DFT results

| crystal | system | functional | remark | result |
|---|---|---|---|---|
| *HCHO → *CH2 + *O over Mo(111) | - | optB88-vdW//rev-vdW-DF2 | not checked against measurements | surface reaction energy ΔE, each adsorbate in its own cell -0.95 eV |
| bare Ru(0001) | reaction SiH2(NEt2)2 → C8H21N2Si* + H* (by C-H scission; SiH2(NEt2)2 = bis(diethylamino)silane) at a full inhibitor layer of (dimethylamino)trimethylsilane (bound by SiMe3(NMe2) → SiC5H14N* + ½ H2; 1.9 per nm²), 1.57 nm² cell | r²SCAN+rVV10 | not checked against measurements; the inhibitors move aside, over an unknown barrier | E(adsorbed products) − E(separated reactants) -0.45 eV |
| amorphous SiO2 with 4.1 Si-CH3 groups/nm² | reaction Hf(MeCp)2Me(OMe) → Hf(MeCp)2(OMe)* + Me* (opening one of the surface's Si-O bonds; Hf(MeCp)2Me(OMe) = methoxo(methyl)bis(methylcyclopentadienyl)hafnium), A = 1.45 nm² per cell | optB88-vdW//r²SCAN+rVV10 | not checked against measurements; may include the release of crowding strain; one patch of a glass that a learned potential made; the slab may have a lower form | energy of the adsorbed products relative to the separated reactants, with surface annealing -1.31 eV |